Formula, System, Method, Remark, Result
amorphous oxide with a metal composition of In:Ga:Zn = 1:4:1, "Ga atom (neighbours O at 1.84, 1.92, 1.95 and 2.11 Å; H at 1.66 Å; nearest metal Ga at 2.86 Å; 1.66 Å from the defect) at interstitial H (charge -1; as H on metal; nearest metals Ga at 1.7 Å, Zn at 1.9 Å, Ga at 2.5 Å, Ga at 2.6 Å and Ga at 3.2 Å)", r2SCAN meta-GGA, such values missed their lab check; a learned potential made the glass; usually not the lowest form at this charge, quadrupole interaction constant C_Q of the ⁷¹Ga nucleus -20.1 MHz; asymmetry parameter of the nuclear quadrupole interaction 0.61
a-In-Ga-O (cation ratio In:Ga = 1:5), "Ga atom (bonded to 4 O; 3.02 Å from the defect) at an O vacancy holding one H (charge -1; as H on metal; the missing O was bonded to 3 Ga; nearest metals Ga at 1.7 Å, Ga at 1.8 Å, Ga at 2.2 Å, In at 3.2 Å and Ga at 3.4 Å)", r2SCAN meta-GGA, "such values missed their lab check; a learned potential made the glass; metals trap two of the electrons, and in HSE06 such forms are almost never as stable as charge +1", quadrupole interaction constant C_Q of the ⁷¹Ga nucleus 15.0 MHz; asymmetry parameter of the nuclear quadrupole interaction 0.47
a-Ga-Zn-O (cation ratio Ga:Zn = 5:1), "Ga atom (bonded to 4 O; 3.14 Å from the defect) at an O vacancy (charge 0; the missing O was bonded to 3 Ga; nearest metals Ga at 1.5 Å, Ga at 1.7 Å, Ga at 2.4 Å, Ga at 3.1 Å and Ga at 3.4 Å)", r2SCAN meta-GGA, such values missed their lab check; a learned potential made the glass, quadrupole interaction constant C_Q of the ⁷¹Ga nucleus 17.3 MHz; asymmetry parameter of the nuclear quadrupole interaction 0.60
amorphous Ga-Zn oxide (Ga:Zn = 1:1), "Ga atom (bonded to 4 O; 3.83 Å from the defect) at an O vacancy (charge 0; the missing O was bonded to 2 Ga and 2 Zn; nearest metals Ga at 1.2 Å, Ga at 1.6 Å, Zn at 2.4 Å, Zn at 2.4 Å and Zn at 3.4 Å)", LAK on r2SCAN geometries, such values missed their lab check; a learned potential made the glass, quadrupole interaction constant C_Q of the ⁷¹Ga nucleus 26.2 MHz
amorphous-phase Ga2O3, "Ga atom (bonded to 4 O at 1.81 to 1.92 Å) (the higher in coupling of 2 such), non-defective cell, melt-quench realization 8", HSE06 on r2SCAN geometries, such values missed their lab check; a learned potential made the glass, quadrupole interaction constant C_Q of the ⁷¹Ga nucleus 32.3 MHz
amorphous Ga-Zn oxide (Ga:Zn = 2:1), "Ga atom (bonded to 4 O at 1.83 to 1.86 Å), defect-free, quenched sample 4", r2SCAN meta-GGA, such values missed their lab check; a learned potential made the glass, quadrupole interaction constant C_Q of the ⁷¹Ga nucleus -12.6 MHz; asymmetry parameter of the nuclear quadrupole interaction 0.72